Crystal	Space group	Theory	Result
MgZrCu4	F-43m	r2SCAN+rVV10	volume 14 Å³ per atom
Ba2AgCuBi2	P-6m2	MACE-MPA-0 (machine-learned potential)	formation energy -0.6 eV per atom